Simulation summary

* Mg2CuAg3 (space group R-3m): EAM (force field) (remark: doubtful: the cell and its end members may not have kept one structure) ΔH_mix relative to MgCu2 (Fd-3m) and MgAg2 (Fd-3m) 3.780 meV/atom